Computed values

PF3* dissociation to PF2* + F* at the (111) surface of platinum | harmonic transition-state theory on optB88-vdW//rev-vdW-DF2 (remark: the same calculation in rev-vdW-DF2 missed its lab check on barriers) | log10 of the forward rate coefficient in s⁻¹ at 200 °C -1.6 | log10 of the forward rate coefficient in s⁻¹ at 300 °C 0.9 | log10 of the forward rate coefficient in s⁻¹ at 400 °C 2.7 | log10 of the reverse reaction rate per site in s⁻¹ at unit coverages and 300 °C 9.6 | base-10 logarithm of the reactive sticking coefficient at 300 °C -1.4
hydroxyl-covered monoclinic HfO2(-111) with OH densities of 2.3 nm⁻² (terminal) and 2.3 nm⁻² (bridging), N atom (bonded to H and 2 C, and to Hf of the surface; donating an H bond to O) of intact adsorbed HNEtMe, coverage = 0.76/nm2 | r2SCAN ΔSCF on r2SCAN+rVV10 geometries (remark: its lab check passed, but had no case like this) | N 1s core ionization energy (relative to the vacuum level of the surface with no adsorbate, calibrated using one experimental peak) 404.32 eV
α-Al2O3 [R-3c], C on Al's site next to interstitial H, in its lowest form at each charge | r2SCAN (remark: depends on the cell's size; not checked against measurements) | relaxation volume of the defect with charge +2, electron chemical potential at the VBM 7.3 Å3 | relaxation volume at charge +2, Fermi level at the bottom of the conduction band 23.2 Å3 | ∂E^f/∂ε_biax, (001) plane, tensile ε > 0, q = +2, E_F = VBM 165 meV/% | strain sensitivity of the defect formation energy under [100] uniaxial tensile stress, signed minimum over orientations (q = +2, Fermi level at VBM) 39 meV/% | max ∂E_form/∂ε for [100] uniaxial stress, tension positive, maximum taken over orientations, charge state q = +2, ε_F = VBM 74 meV/%
protolytic elimination of HCl from VCl4 + HI to form VCl3I in the gas phase | PW6B95-D3(BJ)//ωB97X-D3(BJ) (remark: the same calculation in ωB97M-V missed its lab check on transition metals' reaction enthalpies) | enthalpy change from reactants to products at 298 K -1.2 kJ mol⁻¹
a shorted capacitor of polar (Pca21) Hf0.5Zr0.5O2 (001) between W(110) electrodes, 8 cation planes thick, ordered alloy, bcc W strained to fit the film, abrupt single-domain model, polarization counted from cubic fluorite, with Mg in place of all the outermost cations and 1 O removed for each outermost cation at its top interface | LDA on r2SCAN+rVV10 geometries (remark: not checked against measurements; such voltages were far off in lab checks, mostly with the wrong sign) | internal bias voltage at zero displacement field (top minus bottom electron barrier height) 0.67 V
carbon [Fd-3m, no. 227], O-vacancy complex, spin-polarized, total moment 2 μB at charge state 0 and 3 μB at charge state -1 | HSE06 (remark: the spin is unsure; such values missed their lab check) | PL band width W(0 K) for hole capture by the -1 state 0.37 eV
(001)-oriented tetragonal P4mm PbTiO3 sandwiched between SrO-terminated SrRuO3(001) (bottom) and Al(001) (top), with the electrodes shorted, 17 cation planes thick, ending in TiO2, cubic perovskite SrRuO3 and fcc Al strained to fit the film, abrupt single-domain model, polarized away from the top interface, reached by spontaneous reversal from the opposite polarity, planes counted from the interface that the polarization points away from | r2SCAN+rVV10 (remark: not checked against measurements; an electrode reconstructed) | average cation charge from Bader analysis in cation layer 1 2.18 e | average cation charge from Bader analysis in cation layer 2 1.42 e | average cation charge from Bader analysis in cation layer 3 2.27 e | average cation charge from Bader analysis in cation layer 4 1.42 e | average cation charge from Bader analysis in cation layer 5 2.28 e | average cation charge from Bader analysis in cation layer 6 1.42 e
rutile tin dioxide [P4_2/mnm, no. 136], Hg dopant on a Sn site, charge -1, spin 1/2, about C2h symmetry, nucleus: Sn with 6 O at 2.03 to 2.08 Å, 3.74 Å from the atom with the most spin, mean of 4 alike | r2SCAN on HSE06 geometries | net spin within the atom's Voronoi cell 0.001 electrons
Ga- and P-codoped o-Hf0.5Zr0.5O2 (Pca2₁), Ga at 3.12% and P at 3.12% of the cation sublattice, no applied stress, Hf15Zr15GaPO64 quasirandom supercell (one configuration), homogeneous reversal via polar-spacer layer interchange | HSE06 on r2SCAN+rVV10 geometries (remark: another path to the same state is lower) | computed energy gap (at the transition state) 5.9 eV
rutile titanium dioxide [P4_2/mnm, no. 136], Fe dopant on a Ti site, charge -1, spin 5/2, about D2h symmetry, nucleus: O with 2 Ti at 1.90 to 1.91 Å and 1 Fe at 2.02 Å, 2.02 Å from the atom with the most spin, mean of 2 alike | r2SCAN on HSE06 geometries | electric quadrupole interaction constant eQV_zz/h of O-17 -1.99 MHz | net spin within the atom's Voronoi cell 0.082 electrons
trimolybdenum silicide [Pm-3n, no. 223], Ga in an interstitial position | optB86b-vdW on r2SCAN geometries (remark: not checked against measurements) | dissolution energy of Ga, referenced to bulk Ga 5.96 eV
boron nitride [F-43m, no. 216], pair made of a C dopant on a B site and an O dopant on a N site, charge -1, spin 1/2, about Cs symmetry, nucleus: O with 3 B at 1.46 to 1.52 Å, part of the defect, 2.1 Å from the atom with the most spin | HSE06 | ¹⁷O Fermi contact term -47.1 MHz | electron–nuclear dipolar coupling constant T for ¹⁷O (A∥ = A_iso + 2T) -10.6 MHz | electric quadrupole interaction constant eQV_zz/h of O-17 10.1 MHz | η_EFG 0.13 | net spin within the atom's Voronoi cell 0.056 electrons | N_s↑ − N_s↓ in the atom's PAW sphere 0.005 electrons
bulk diffusion of Zn in Ir | RPBE (remark: the same calculation in r2SCAN missed its lab check) | relative stability of substitutional Zn (energy above the lowest-energy Zn state there) 0.00 eV | energy of the Zn_Ir–V_Ir pair relative to the most stable Zn state there 1.54 eV
indium gallium oxide (amorphous, 2 In per 1 Ga), In atom (neighbours O at 2.08, 2.13, 2.16 and 2.20 Å; H at 1.99 Å; nearest metal Ga at 3.04 Å; 1.99 Å from the defect) at an O vacancy holding one H (charge +1; as H on metal; the missing O was bonded to 4 In; nearest metals In at 2.1 Å, In at 2.1 Å, In at 2.4 Å, In at 2.5 Å and Ga at 3.4 Å) | r2SCAN (remark: not checked against measurements; a learned potential made the glass; without the cell's charged background, about 0.2 eV higher per unit of positive charge; with the core hole its sign may differ) | initial-state In 1s core-level binding energy shift relative to the In average in the defect-free film 0.61 eV | ΔE_B(In 1s, initial state) with respect to the same site in the defect-free cell 0.46 eV
low-quartz SiO2(0001) with 2.8 HF per nm² in addition to 9.7 geminal silanols per nm², one impact of a neutral 25 eV Ar atom, incident along the normal, on a line that passes 1.49 Å from H 2.4 Å above the top and 1.65 Å from O 1.6 Å above the top, slab at 0 K, depths below the host's highest atom, negative above it | r2SCAN molecular dynamics (remark: one trajectory, not a mean) | projectile depth in the 1.2 fs snapshot -4.97 Å | projectile depth in the 7.1 fs snapshot -4.32 Å | projectile depth in the 13 fs snapshot -3.67 Å | projectile depth in the 18.9 fs snapshot -3.03 Å | projectile depth in the 25 fs snapshot -2.40 Å | projectile depth in the 31.5 fs snapshot -1.79 Å
the reaction MoO2Br2* → MoOBr2* + O* on Si-terminated tetragonal MoSi2(112) precovered with 8.1 Cl per nm², 1.24 nm² cell | rev-vdW-DF2 (remark: this method missed its lab check on clean surfaces' barriers; the surface itself rearranges; an adsorbed state may be short-lived; the layer has a lower arrangement that the search missed; the layer rearranges into a higher form than its reference, and a lower one may exist; may include a further rebuilding of the surface) | forward activation barrier from the adsorbed reactant 0.14 eV